Calculated properties

RuB (P-6m2), (11-20) surface, 5.7 Å film / optPBE-vdW / WF: 4.56 eV
CrIr (Pmma), (100) slab, t_film = 6.3 Å / PBEsol / WF: 5.06 eV
ScPtAgZn (F-43m), (110) slab, t_film = 4.5 Å / r2SCAN+rVV10+SOC / WF: 3.90 eV
FeIr2Pd (R3m), (11-20) surface, 6.7 Å film / r2SCAN / WF: 4.63 eV